compound  space group  system  functional  result
GeSb2SeTe3  -  sheet  rVV10  lattice constant a 4.241 Å; mean distance to the nearest neighbour 2.964 Å; height between the outermost atoms 11.25 Å
KLaNBr  R3m  -  PBEsol  calculated band gap 2.04 eV